Simulation summary

CrRh3 in Pm-3m, no. 221
functional: r2SCAN, with independent particles
imaginary part of the film's refractive index at 365 nm: 3.84
Re(ñ) of the film at 365 nm: 2.18